DFT results

crystal & symmetry & theory & remark & result \\
\hline
CsSrBr$_{3}$ & R$\bar{3}$, no. 148 & hybrid DFT (HSE06) & - & volume 45.8 Å³ per atom \\
BaReF6 & R-3m & r²SCAN+rVV10 & doubtful & hole mass (harmonic mean over directions) 8.757 m_e \\